Computed values

Compound	Space group	Theory	Excess enthalpy over a mechanical mixture of Imm2 VWN2 and Imm2 TiWN2 [meV/atom]
Ti2VW3N6	Imm2	PBE	-5.138